Simulation summary

trigonal ordered SnSSe0.5Te0.5 [P3m1], substitutional bismuth impurity at the tin site (next to 3 Se and 3 Te), (0001) biaxial strain ε∥ = -0.75% (ordered-cell indexing), 12.5% Bi; r2SCAN+rVV10; mean density of states in a window of roughly ±0.4 eV centred on EF 0.271 states/eV per atom
(110) Heusler TiRu2Al surface [Fm-3m], 4.3 Å thick film; MACE-MPA-0 (machine-learned potential); E_surf 2.3 J/m²
rhombohedral GeSb2SeTe3 [R3m]; r2SCAN+rVV10 (remark: doubtful: it includes the strain energy of another functional's geometry); E_form -0.1 eV per atom
hexagonal Mg2Sc [P6_3/mmc]; PET-OMAD-S (machine-learned potential); E_form 0.0 eV per atom
orthorhombic Sr3ZrHfTiO9 [Amm2]; RPBE; hole effective mass mh* harmonically averaged over directions 1.500 m_0
(11-20) rhombohedral CoFe surface [R-3m], 7.4 Å thick film; PBEsol; highest spin moment of any atom 2.868 μ_B
(100) orthorhombic WMo2 surface [Fmmm], 7.8 Å thick film; PBEsol; E_surf 3.9 J/m²
ZnIn2S4, freestanding sheet, in-plane strain εxx = εyy = +1.2%; PBE+D3; theoretical gap between the highest occupied and lowest unoccupied levels 0.000 eV